S/4H-SiC(11-20) at 14.9 S per nm², starting from the bare surface, simulation cell with a 1.07 nm² cross-section parallel to the surface
functional: r2SCAN+rVV10
remark: a rebuilt layer, which a real surface needn't reach; from a provisional projection
average Si-C back-bond ICOHP before surface modification (bonds that stay intact, surface Si that receives 1 added S): -7.42 eV
mean ICOHP of the intact Si–C back bonds after modification, for surface Si bonded to 1 added S: -7.17 eV